First-principles data

1. ordered ScTa₀.₅Nb₀.₅Ge (P4̄m2): r²SCAN near-Fermi-level density of states (DOS, window half-width ≈ 0.2 eV) 0.919 states/eV per atom
2. MgHfSb (magnesium hafnium antimonide) (P4/nmm), (001) surface, 22.0 Å film: HSE06 (remark: doubtful: it includes the strain energy of another functional's geometry) surface energy per unit area 0.60 J m-2
3. PdNi₄AlP (palladium nickel aluminum phosphide) (P4/mmm), Co-on-Pd substitution (CoPd), 1 in 4: LDA (remark: doubtful: the average over energy may be far from the value at the Fermi level itself, and can even change the other way) near-Fermi-level density of states (DOS, window half-width ≈ 0.4 eV) 0.451 states/eV per atom
4. YB₂C (Pbam), (100) surface, 10.0 Å film: MS-B86bl (remark: doubtful: it includes the strain energy of another functional's geometry) surface energy per unit area 2.40 J m-2
5. Ta-Au compound Ta₅Au (Cmmm): r²SCAN a 3.437 Å, b 13.45 Å, unit cell dimension c 4.614 Å, density 17.15 g/cc, average nearest-neighbor distance 2.820 Å, separation of the closest pair of atoms 2.817 Å
6. Fe4Pt3Ni5 (Pm), neutral Ni vacancy (site 3 of 3), 24-atom cell: BLYP near-Fermi-level density of states (DOS, window half-width ≈ 0.4 eV) 0.973 states/eV per atom, spin polarisation in the vicinity of the Fermi level -50.59 %, net spin magnetic moment per cell 30.78 μ_B, maximum local spin moment 2.834 μ_B
7. NaGeP (P6₃mc): r²SCAN+rVV10 formation energy per atom -0.36 eV atom⁻¹
8. CeNiAlSi₃ (cerium nickel aluminum silicide) (Cmcm): HSE06 (remark: doubtful: the average over energy may be far from the value at the Fermi level itself, and can even change the other way) near-Fermi-level density of states (DOS, window half-width ≈ 0.4 eV) 0.375 states/eV per atom